Relaxed structures from a DFT study of Ti at the coincidence interface of Cu(111) with Mo(110)

They can include metastable forms and reference structures, such as a clean host or a free molecule. Learned potentials proposed many of the starting structures, and made any amorphous part.

A periodic cell (Cu119Mo64Ti), relaxed in r2SCAN with the first 36 atoms held:
184
Lattice="0 8.7579 0 -12.641 0 0 0 0.8356 21.565" pbc="T T T"
Mo -6.315 2.21 18.606
Mo -3.156 2.21 18.606
Mo -12.635 2.297 18.583
Mo -9.477 2.297 18.583
Mo -7.895 4.444 18.608
Mo -4.735 4.381 18.596
Mo -1.576 4.444 18.608
Mo -11.056 4.502 18.569
Mo -6.315 6.589 18.606
Mo -3.156 6.589 18.606
Mo -12.635 6.676 18.583
Mo -9.477 6.676 18.583
Mo -7.895 8.823 18.608
Mo -4.735 8.76 18.596
Mo -1.576 8.823 18.608
Mo -11.056 8.881 18.569
Cu -12.337 0.943 20.82
Cu -9.775 0.943 20.82
Cu -4.735 1.408 20.832
Cu -11.056 3.079 20.787
Cu -12.337 5.322 20.82
Cu -9.775 5.322 20.82
Cu -4.735 5.787 20.832
Cu -11.056 7.458 20.787
Cu -7.267 1.236 20.907
Cu -2.204 1.236 20.907
Cu -8.517 3.266 20.888
Cu -0.954 3.266 20.888
Cu -6.01 3.55 20.863
Cu -3.46 3.55 20.863
Cu -7.267 5.615 20.907
Cu -2.204 5.615 20.907
Cu -8.517 7.645 20.888
Cu -0.954 7.645 20.888
Cu -6.01 7.929 20.863
Cu -3.46 7.929 20.863
Cu -12.336 1.738 1.342
Cu -9.797 1.739 1.345
Cu -11.066 3.913 1.325
Cu -12.336 6.118 1.342
Cu -9.796 6.119 1.343
Cu -11.066 8.292 1.327
Cu -7.252 1.843 1.402
Cu -2.244 1.839 1.396
Cu -4.748 1.891 1.387
Cu -8.52 3.978 1.375
Cu -0.971 3.97 1.368
Cu -5.996 4.07 1.397
Cu -3.501 4.067 1.396
Cu -7.251 6.221 1.404
Cu -2.245 6.219 1.396
Cu -4.748 6.271 1.386
Cu -8.522 8.354 1.377
Cu -5.997 8.448 1.4
Cu -3.502 8.446 1.396
Cu -0.971 8.351 1.372
Cu -11.079 1.048 3.398
Cu -8.547 1.078 3.43
Cu -0.968 1.071 3.421
Cu -12.342 3.244 3.403
Cu -9.809 3.249 3.397
Cu -2.236 3.282 3.449
Cu -11.078 5.427 3.397
Cu -0.969 5.445 3.416
Cu -8.547 5.459 3.43
Cu -12.342 7.622 3.405
Cu -9.815 7.626 3.407
Cu -2.236 7.662 3.449
Cu -6.016 1.115 3.469
Cu -3.5 1.109 3.465
Cu -7.279 3.292 3.457
Cu -4.761 3.307 3.464
Cu -6.013 5.493 3.47
Cu -3.5 5.489 3.465
Cu -7.278 7.67 3.457
Cu -4.758 7.685 3.469
Cu -12.344 0.322 5.472
Cu -9.834 0.33 5.476
Cu -7.301 0.37 5.515
Cu -4.765 0.391 5.535
Cu -2.226 0.357 5.5
Cu -11.08 2.516 5.455
Cu -8.566 2.538 5.489
Cu -0.96 2.524 5.479
Cu -6.033 2.578 5.531
Cu -3.505 2.571 5.513
Cu -12.343 4.703 5.472
Cu -9.827 4.711 5.47
Cu -2.229 4.733 5.504
Cu -7.297 4.754 5.513
Cu -4.763 4.768 5.538
Cu -11.088 6.892 5.475
Cu -8.568 6.919 5.49
Cu -0.961 6.892 5.468
Cu -6.029 6.957 5.531
Cu -3.498 6.951 5.526
Cu -12.329 1.749 7.54
Cu -9.843 1.759 7.542
Cu -2.237 1.833 7.543
Cu -11.086 3.935 7.545
Cu -8.586 3.996 7.542
Cu -0.955 3.954 7.544
Cu -9.845 6.142 7.545
Cu -2.232 6.19 7.546
Cu -0.959 8.32 7.531
Cu -8.594 8.371 7.547
Cu -7.321 1.859 7.567
Cu -4.786 1.908 7.593
Cu -6.046 4.09 7.591
Cu -3.506 4.06 7.583
Cu -12.344 6.117 7.558
Cu -7.316 6.241 7.566
Cu -4.776 6.289 7.595
Cu -11.106 8.306 7.573
Cu -6.046 8.469 7.59
Cu -3.499 8.459 7.585
Cu -8.549 1.072 9.609
Cu -12.346 3.145 9.636
Cu -9.802 3.133 9.637
Cu -7.312 3.422 9.627
Cu -2.266 3.359 9.617
Cu -1.019 5.385 9.61
Cu -8.556 5.457 9.604
Cu -3.554 5.624 9.645
Cu -9.806 7.516 9.647
Cu -2.326 7.651 9.587
Cu -7.308 7.794 9.628
Cu -11.054 0.879 9.681
Ti -1.014 0.971 9.725
Cu -6.075 1.343 9.693
Cu -3.569 1.313 9.657
Cu -4.802 3.541 9.705
Cu -11.067 5.274 9.677
Cu -6.056 5.721 9.687
Cu -12.378 7.433 9.693
Cu -4.797 7.939 9.698
Mo -7.882 2.235 11.911
Mo -11.06 2.297 11.899
Mo -6.296 4.386 11.933
Mo -3.14 4.424 11.92
Mo -12.612 4.487 11.902
Mo -9.449 4.453 11.906
Mo -7.862 6.607 11.909
Mo -4.707 6.573 11.934
Mo -11.001 6.657 11.922
Mo -1.529 6.661 11.888
Mo -9.438 8.834 11.92
Mo -6.273 8.76 11.93
Mo -3.104 8.787 11.913
Mo -4.72 2.194 11.951
Mo -1.587 2.252 11.953
Mo -12.537 8.851 11.972
Mo -6.3 2.219 14.141
Mo -9.457 2.265 14.133
Mo -7.879 4.432 14.138
Mo -4.717 4.409 14.148
Mo -1.557 4.448 14.132
Mo -11.041 4.463 14.125
Mo -12.621 6.642 14.139
Mo -9.455 6.639 14.136
Mo -6.296 6.599 14.144
Mo -3.134 6.609 14.137
Mo -11.035 8.845 14.138
Mo -7.876 8.809 14.136
Mo -4.717 8.783 14.149
Mo -3.146 2.233 14.155
Mo -12.608 2.274 14.154
Mo -1.568 8.818 14.156
Mo -7.885 2.249 16.38
Mo -4.725 2.219 16.386
Mo -11.045 2.284 16.368
Mo -1.566 2.257 16.384
Mo -6.304 4.415 16.384
Mo -3.142 4.421 16.387
Mo -12.626 4.466 16.372
Mo -9.463 4.462 16.372
Mo -7.882 6.627 16.381
Mo -4.722 6.596 16.385
Mo -1.564 6.63 16.381
Mo -11.043 6.661 16.367
Mo -12.625 8.842 16.378
Mo -9.459 8.839 16.374
Mo -6.301 8.794 16.384
Mo -3.143 8.796 16.388

A periodic cell (Cu119Mo64Ti), relaxed in r2SCAN with the first 36 atoms held:
184
Lattice="0 8.7579 0 -12.641 0 0 0 0.8356 21.565" pbc="T T T"
Mo -6.315 2.21 18.606
Mo -3.156 2.21 18.606
Mo -12.635 2.297 18.583
Mo -9.477 2.297 18.583
Mo -7.895 4.444 18.608
Mo -4.735 4.381 18.596
Mo -1.576 4.444 18.608
Mo -11.056 4.502 18.569
Mo -6.315 6.589 18.606
Mo -3.156 6.589 18.606
Mo -12.635 6.676 18.583
Mo -9.477 6.676 18.583
Mo -7.895 8.823 18.608
Mo -4.735 8.76 18.596
Mo -1.576 8.823 18.608
Mo -11.056 8.881 18.569
Cu -12.337 0.943 20.82
Cu -9.775 0.943 20.82
Cu -4.735 1.408 20.832
Cu -11.056 3.079 20.787
Cu -12.337 5.322 20.82
Cu -9.775 5.322 20.82
Cu -4.735 5.787 20.832
Cu -11.056 7.458 20.787
Cu -7.267 1.236 20.907
Cu -2.204 1.236 20.907
Cu -8.517 3.266 20.888
Cu -0.954 3.266 20.888
Cu -6.01 3.55 20.863
Cu -3.46 3.55 20.863
Cu -7.267 5.615 20.907
Cu -2.204 5.615 20.907
Cu -8.517 7.645 20.888
Cu -0.954 7.645 20.888
Cu -6.01 7.929 20.863
Cu -3.46 7.929 20.863
Cu -12.318 1.743 1.343
Cu -9.777 1.745 1.343
Cu -11.048 3.918 1.325
Cu -12.318 6.124 1.341
Cu -9.776 6.125 1.342
Cu -11.048 8.298 1.324
Cu -7.231 1.847 1.399
Cu -2.225 1.845 1.399
Cu -4.728 1.897 1.388
Cu -8.502 3.98 1.375
Cu -0.952 3.979 1.373
Cu -5.974 4.074 1.397
Cu -3.482 4.074 1.399
Cu -7.231 6.227 1.398
Cu -2.225 6.223 1.397
Cu -4.727 6.276 1.389
Cu -8.501 8.359 1.376
Cu -0.954 8.359 1.374
Cu -5.974 8.453 1.396
Cu -3.482 8.453 1.398
Cu -11.04 1.059 3.395
Cu -8.507 1.088 3.426
Cu -0.933 1.083 3.427
Cu -12.305 3.253 3.401
Cu -9.776 3.257 3.403
Cu -11.037 5.439 3.386
Cu -8.508 5.467 3.426
Cu -0.932 5.463 3.425
Cu -12.305 7.635 3.401
Cu -9.775 7.638 3.401
Cu -2.201 7.671 3.449
Cu -5.976 1.123 3.467
Cu -3.462 1.121 3.47
Cu -7.24 3.3 3.453
Cu -4.72 3.315 3.47
Cu -2.199 3.296 3.451
Cu -5.98 5.504 3.462
Cu -3.462 5.501 3.471
Cu -7.237 7.678 3.454
Cu -4.719 7.696 3.475
Cu -12.286 0.344 5.468
Cu -9.772 0.347 5.47
Cu -7.24 0.381 5.511
Cu -4.708 0.408 5.544
Cu -2.175 0.369 5.501
Cu -11.031 2.529 5.467
Cu -8.512 2.548 5.485
Cu -0.908 2.545 5.48
Cu -5.975 2.588 5.532
Cu -3.443 2.587 5.525
Cu -12.279 4.723 5.451
Cu -9.773 4.724 5.469
Cu -7.248 4.761 5.509
Cu -4.72 4.787 5.524
Cu -2.174 4.755 5.51
Cu -11.026 6.91 5.457
Cu -8.509 6.931 5.484
Cu -0.911 6.924 5.482
Cu -5.973 6.965 5.537
Cu -3.443 6.962 5.541
Cu -12.272 1.775 7.549
Cu -9.772 1.773 7.547
Cu -11.011 3.95 7.546
Cu -8.521 3.998 7.543
Cu -0.865 4.002 7.532
Cu -12.252 6.162 7.517
Cu -9.769 6.155 7.542
Cu -11.012 8.337 7.544
Cu -8.514 8.379 7.54
Cu -0.884 8.376 7.535
Cu -7.248 1.863 7.563
Cu -4.698 1.933 7.612
Cu -2.155 1.855 7.552
Cu -5.987 4.101 7.584
Cu -3.452 4.103 7.571
Cu -7.252 6.243 7.564
Cu -2.153 6.223 7.581
Cu -4.706 6.296 7.616
Cu -5.973 8.476 7.591
Cu -3.432 8.463 7.591
Cu -8.476 1.046 9.607
Cu -0.908 1.064 9.611
Cu -12.244 3.139 9.64
Cu -7.244 3.392 9.621
Cu -8.479 5.431 9.61
Cu -0.831 5.516 9.585
Cu -12.25 7.566 9.619
Cu -7.231 7.771 9.62
Cu -2.148 7.797 9.615
Cu -10.998 0.915 9.678
Cu -5.984 1.337 9.676
Cu -3.454 1.288 9.654
Cu -9.721 3.123 9.66
Ti -2.179 3.453 9.738
Cu -4.749 3.602 9.705
Cu -10.991 5.281 9.664
Cu -5.989 5.713 9.683
Cu -3.431 5.77 9.717
Cu -9.731 7.507 9.651
Cu -4.726 7.942 9.71
Mo -7.878 2.238 11.905
Mo -4.696 2.19 11.918
Mo -11.04 2.287 11.929
Mo -6.332 4.402 11.941
Mo -9.491 4.472 11.909
Mo -0.017 4.455 11.903
Mo -7.903 6.625 11.907
Mo -1.59 6.587 11.889
Mo -11.054 6.665 11.909
Mo -12.617 8.816 11.905
Mo -9.467 8.848 11.909
Mo -6.315 8.782 11.929
Mo -3.147 8.758 11.916
Mo -1.515 2.24 11.953
Mo -3.232 4.391 11.99
Mo -4.764 6.584 11.95
Mo -6.317 2.223 14.145
Mo -12.631 2.258 14.14
Mo -9.474 2.267 14.128
Mo -7.899 4.434 14.135
Mo -11.057 4.465 14.132
Mo -9.478 6.647 14.131
Mo -6.32 6.607 14.15
Mo 0 6.638 14.123
Mo -11.058 8.838 14.129
Mo -7.895 8.814 14.137
Mo -4.734 8.786 14.143
Mo -1.578 8.8 14.132
Mo -3.167 2.216 14.166
Mo -4.74 4.404 14.157
Mo -1.566 4.43 14.158
Mo -3.155 6.609 14.152
Mo -7.891 2.249 16.38
Mo -4.733 2.215 16.388
Mo -1.573 2.245 16.386
Mo -11.052 2.279 16.367
Mo -6.319 4.417 16.389
Mo -3.155 4.417 16.392
Mo -12.636 4.461 16.373
Mo -9.476 4.462 16.37
Mo -7.896 6.63 16.38
Mo -4.735 6.597 16.388
Mo -1.573 6.63 16.381
Mo -11.058 6.662 16.365
Mo -12.636 8.838 16.371
Mo -9.473 8.841 16.37
Mo -6.315 8.796 16.385
Mo -3.152 8.792 16.388

A periodic cell (Cu119Mo64Ti), relaxed in r2SCAN with the first 36 atoms held:
184
Lattice="0 8.7579 0 -12.641 0 0 0 0.8356 21.565" pbc="T T T"
Mo -6.315 2.21 18.606
Mo -3.156 2.21 18.606
Mo -12.635 2.297 18.583
Mo -9.477 2.297 18.583
Mo -7.895 4.444 18.608
Mo -4.735 4.381 18.596
Mo -1.576 4.444 18.608
Mo -11.056 4.502 18.569
Mo -6.315 6.589 18.606
Mo -3.156 6.589 18.606
Mo -12.635 6.676 18.583
Mo -9.477 6.676 18.583
Mo -7.895 8.823 18.608
Mo -4.735 8.76 18.596
Mo -1.576 8.823 18.608
Mo -11.056 8.881 18.569
Cu -12.337 0.943 20.82
Cu -9.775 0.943 20.82
Cu -4.735 1.408 20.832
Cu -11.056 3.079 20.787
Cu -12.337 5.322 20.82
Cu -9.775 5.322 20.82
Cu -4.735 5.787 20.832
Cu -11.056 7.458 20.787
Cu -7.267 1.236 20.907
Cu -2.204 1.236 20.907
Cu -8.517 3.266 20.888
Cu -0.954 3.266 20.888
Cu -6.01 3.55 20.863
Cu -3.46 3.55 20.863
Cu -7.267 5.615 20.907
Cu -2.204 5.615 20.907
Cu -8.517 7.645 20.888
Cu -0.954 7.645 20.888
Cu -6.01 7.929 20.863
Cu -3.46 7.929 20.863
Cu -12.332 1.734 1.336
Cu -9.792 1.736 1.343
Cu -11.062 3.909 1.325
Cu -12.332 6.107 1.334
Cu -9.793 6.115 1.345
Cu -11.062 8.287 1.326
Cu -7.246 1.84 1.403
Cu -2.241 1.837 1.396
Cu -4.745 1.891 1.389
Cu -8.511 3.977 1.368
Cu -0.968 3.97 1.372
Cu -5.991 4.069 1.401
Cu -3.504 4.071 1.387
Cu -7.248 6.221 1.404
Cu -2.24 6.217 1.399
Cu -4.744 6.272 1.39
Cu -0.968 8.348 1.373
Cu -8.518 8.352 1.378
Cu -5.991 8.446 1.403
Cu -3.498 8.446 1.399
Cu -11.071 1.042 3.389
Cu -8.539 1.076 3.43
Cu -0.962 1.068 3.418
Cu -12.334 3.24 3.395
Cu -9.794 3.248 3.385
Cu -2.243 3.289 3.431
Cu -11.07 5.419 3.398
Cu -0.962 5.444 3.429
Cu -8.537 5.454 3.428
Cu -12.334 7.601 3.387
Cu -9.807 7.622 3.409
Cu -6.008 1.111 3.473
Cu -3.492 1.111 3.47
Cu -7.267 3.291 3.454
Cu -4.753 3.308 3.471
Cu -6.006 5.498 3.47
Cu -3.493 5.49 3.468
Cu -7.272 7.669 3.46
Cu -4.747 7.686 3.477
Cu -2.227 7.663 3.457
Cu -12.331 0.3 5.444
Cu -11.058 2.518 5.442
Cu -9.823 0.327 5.478
Cu -7.29 0.369 5.519
Cu -4.749 0.392 5.543
Cu -2.212 0.362 5.515
Cu -8.544 2.539 5.482
Cu -0.973 2.537 5.457
Cu -6.019 2.576 5.534
Cu -3.498 2.575 5.525
Cu -12.329 4.692 5.479
Cu -9.81 4.708 5.47
Cu -2.226 4.741 5.504
Cu -7.282 4.752 5.514
Cu -4.757 4.774 5.538
Cu -11.074 6.878 5.472
Cu -8.555 6.913 5.492
Cu -3.484 6.95 5.535
Cu -0.95 6.892 5.487
Cu -6.017 6.959 5.535
Cu -9.786 1.756 7.539
Cu -8.558 3.98 7.543
Cu -0.962 3.999 7.549
Cu -0.966 8.307 7.549
Ti -12.333 1.747 7.574
Cu -2.256 1.837 7.561
Cu -7.279 1.852 7.571
Cu -4.781 1.903 7.61
Cu -11.057 3.961 7.563
Cu -6.029 4.093 7.599
Cu -3.507 4.062 7.587
Cu -12.326 6.123 7.563
Cu -9.805 6.133 7.551
Cu -7.3 6.233 7.572
Cu -2.238 6.199 7.568
Cu -4.761 6.283 7.609
Cu -11.059 8.275 7.566
Cu -8.56 8.369 7.551
Cu -6.028 8.453 7.598
Cu -3.502 8.456 7.596
Cu -1.029 0.986 9.646
Cu -8.542 1.065 9.612
Cu -9.818 3.119 9.642
Cu -2.241 3.349 9.609
Cu -7.299 3.405 9.63
Cu -8.546 5.437 9.604
Cu -0.991 5.393 9.637
Cu -2.258 7.714 9.617
Cu -7.291 7.786 9.634
Cu -11.075 0.862 9.717
Cu -6.04 1.336 9.697
Cu -3.509 1.305 9.678
Cu -12.378 3.098 9.725
Cu -4.766 3.559 9.715
Cu -11.088 5.258 9.699
Cu -6.039 5.716 9.697
Cu -3.501 5.669 9.668
Cu -12.372 7.482 9.668
Cu -9.797 7.498 9.658
Cu -4.767 7.938 9.718
Mo -7.877 2.225 11.906
Mo -4.712 2.181 11.943
Mo -11.033 2.299 11.928
Mo -1.537 2.262 11.912
Mo -6.296 4.378 11.936
Mo -3.129 4.395 11.925
Mo -9.453 4.458 11.907
Mo -7.875 6.602 11.905
Mo -4.711 6.56 11.942
Mo -1.552 6.635 11.912
Mo -11.031 6.679 11.921
Mo -9.44 8.834 11.929
Mo -6.293 8.758 11.941
Mo -3.13 8.776 11.932
Mo -12.606 8.857 11.919
Mo -12.615 4.492 11.955
Mo -6.302 2.218 14.149
Mo -3.14 2.227 14.142
Mo -12.623 2.271 14.139
Mo -9.461 2.266 14.134
Mo -7.882 4.428 14.136
Mo -4.722 4.402 14.149
Mo -1.565 4.442 14.146
Mo -11.041 4.47 14.139
Mo -9.46 6.641 14.136
Mo -6.303 6.596 14.146
Mo -3.142 6.604 14.146
Mo -12.624 6.657 14.139
Mo -11.041 8.846 14.136
Mo -7.882 8.807 14.139
Mo -1.562 8.82 14.138
Mo -4.723 8.78 14.151
Mo -7.885 2.248 16.381
Mo -4.726 2.217 16.386
Mo -11.046 2.284 16.368
Mo -1.566 2.253 16.383
Mo -6.306 4.414 16.385
Mo -3.146 4.417 16.387
Mo -12.628 4.466 16.375
Mo -9.464 4.462 16.373
Mo -7.886 6.626 16.381
Mo -4.726 6.594 16.386
Mo -1.567 6.633 16.383
Mo -11.046 6.664 16.369
Mo -12.629 8.845 16.374
Mo -9.464 8.841 16.372
Mo -6.306 8.792 16.387
Mo -3.145 8.797 16.385

A slab (Cu119Mo64Ti), relaxed in r2SCAN with the first 36 atoms held:
184
Lattice="0 8.7579 0 -12.641 0 0 0 0 32.21" pbc="T T F"
Mo -4.735 0.002 13.129
Mo -11.056 0.123 13.102
Mo -7.895 0.065 13.141
Mo -1.576 0.065 13.141
Mo -6.315 2.21 13.139
Mo -3.156 2.21 13.139
Mo -12.635 2.297 13.116
Mo -9.477 2.297 13.116
Mo -7.895 4.444 13.141
Mo -4.735 4.381 13.129
Mo -1.576 4.444 13.141
Mo -11.056 4.502 13.102
Mo -6.315 6.589 13.139
Mo -3.156 6.589 13.139
Mo -12.635 6.676 13.116
Mo -9.477 6.676 13.116
Cu -11.056 3.079 15.319
Cu -11.056 7.458 15.319
Cu -12.337 0.943 15.353
Cu -9.775 0.943 15.353
Cu -7.267 1.236 15.44
Cu -2.204 1.236 15.44
Cu -4.735 1.408 15.365
Cu -8.517 3.266 15.421
Cu -0.954 3.266 15.421
Cu -6.01 3.55 15.396
Cu -3.46 3.55 15.396
Cu -12.337 5.322 15.353
Cu -9.775 5.322 15.353
Cu -7.267 5.615 15.44
Cu -2.204 5.615 15.44
Cu -4.735 5.787 15.365
Cu -8.517 7.645 15.421
Cu -0.954 7.645 15.421
Cu -6.01 7.929 15.396
Cu -3.46 7.929 15.396
Mo -12.637 0.072 6.494
Mo -9.474 0.072 6.494
Mo -6.315 0.057 6.501
Mo -3.155 0.057 6.501
Mo -4.736 2.244 6.502
Mo -11.056 2.264 6.492
Mo -7.894 2.254 6.497
Mo -1.577 2.254 6.497
Mo -6.316 4.437 6.5
Mo -3.156 4.436 6.5
Mo -12.638 4.45 6.494
Mo -9.474 4.451 6.494
Mo -11.055 6.643 6.492
Mo -7.894 6.633 6.497
Mo -4.735 6.623 6.502
Mo -1.576 6.633 6.497
Mo -11.056 0.076 8.648
Mo -11.056 4.455 8.648
Mo -7.894 0.065 8.656
Mo -4.735 0.054 8.66
Mo -1.576 0.065 8.656
Mo -6.314 2.247 8.659
Mo -3.155 2.247 8.659
Mo -12.636 2.262 8.651
Mo -9.475 2.262 8.651
Mo -7.894 4.444 8.656
Mo -4.735 4.433 8.659
Mo -1.576 4.444 8.656
Mo -12.637 6.641 8.651
Mo -9.475 6.641 8.651
Mo -6.314 6.626 8.659
Mo -3.155 6.626 8.659
Mo -6.315 0.047 10.911
Mo -3.155 0.046 10.911
Mo -12.637 0.084 10.9
Mo -9.474 0.084 10.899
Mo -4.735 2.227 10.911
Mo -11.056 2.28 10.894
Mo -7.895 2.254 10.908
Mo -1.576 2.254 10.909
Mo -6.315 4.425 10.911
Mo -3.155 4.425 10.912
Mo -12.636 4.462 10.9
Mo -9.475 4.462 10.9
Mo -7.894 6.633 10.908
Mo -4.735 6.606 10.911
Mo -1.577 6.633 10.908
Mo -11.056 6.659 10.895
Cu -11.056 0.359 17.432
Cu -12.325 2.563 17.448
Cu -9.786 2.564 17.448
Cu -11.056 4.739 17.431
Cu -12.327 6.944 17.448
Cu -9.785 6.944 17.449
Cu -8.51 0.421 17.478
Cu -0.961 0.42 17.478
Cu -5.981 0.511 17.499
Cu -3.488 0.511 17.498
Cu -7.237 2.664 17.5
Cu -4.734 2.713 17.484
Cu -2.232 2.663 17.5
Cu -8.513 4.801 17.471
Cu -0.957 4.8 17.471
Cu -5.981 4.891 17.498
Cu -3.488 4.891 17.498
Cu -7.237 7.045 17.501
Cu -2.232 7.043 17.501
Cu -4.734 7.089 17.479
Cu -11.055 1.866 19.507
Cu -8.518 1.898 19.535
Cu -0.951 1.896 19.534
Cu -12.319 4.067 19.509
Cu -9.791 4.069 19.51
Cu -7.26 4.107 19.545
Cu -2.209 4.105 19.544
Cu -11.055 6.252 19.502
Cu -8.521 6.275 19.533
Cu -0.948 6.273 19.532
Cu -12.324 8.447 19.513
Cu -9.787 8.448 19.513
Cu -5.99 1.923 19.567
Cu -3.479 1.921 19.566
Cu -4.734 4.113 19.566
Cu -5.99 6.301 19.569
Cu -3.479 6.3 19.567
Cu -7.253 8.484 19.561
Cu -4.734 8.484 19.558
Cu -2.217 8.483 19.559
Cu -12.322 1.157 21.583
Cu -9.789 1.159 21.585
Cu -7.259 1.177 21.626
Cu -4.736 1.167 21.631
Cu -2.211 1.175 21.623
Cu -11.056 3.345 21.572
Cu -8.534 3.361 21.596
Cu -6.009 3.372 21.623
Cu -3.463 3.371 21.622
Cu -0.937 3.359 21.593
Cu -12.317 5.54 21.578
Cu -9.794 5.541 21.581
Cu -7.268 5.557 21.613
Cu -4.735 5.55 21.637
Cu -2.203 5.554 21.61
Cu -11.055 7.726 21.574
Cu -8.529 7.737 21.6
Cu -5.998 7.741 21.629
Cu -3.472 7.739 21.627
Cu -0.941 7.735 21.596
Cu -11.056 0.412 23.644
Cu -12.297 2.614 23.64
Cu -9.813 2.614 23.642
Cu -11.054 4.811 23.638
Cu -12.316 6.991 23.645
Cu -9.794 6.993 23.648
Cu -8.546 0.436 23.664
Cu -6.027 0.412 23.699
Cu -3.444 0.411 23.697
Cu -0.925 0.434 23.661
Cu -7.301 2.62 23.681
Cu -2.17 2.618 23.68
Cu -8.54 4.804 23.657
Cu -0.929 4.8 23.654
Cu -6.016 4.854 23.691
Cu -3.453 4.853 23.69
Cu -7.293 7.006 23.669
Cu -4.735 7.014 23.687
Cu -2.177 7.004 23.666
Ti -4.735 2.63 23.811
Cu -11.053 1.883 25.693
Cu -8.548 1.876 25.708
Cu -0.917 1.876 25.704
Cu -12.319 4.07 25.688
Cu -9.788 4.071 25.69
Cu -7.259 4.079 25.708
Cu -2.206 4.078 25.705
Cu -11.052 6.251 25.692
Cu -8.531 6.265 25.706
Cu -6.002 6.297 25.725
Cu -3.463 6.297 25.723
Cu -0.933 6.263 25.702
Cu -12.309 8.445 25.7
Cu -9.798 8.446 25.703
Cu -7.282 8.451 25.725
Cu -4.733 8.479 25.73
Cu -2.183 8.45 25.72
Cu -4.732 4.115 25.85
Cu -6.021 1.888 25.852
Cu -3.447 1.887 25.85
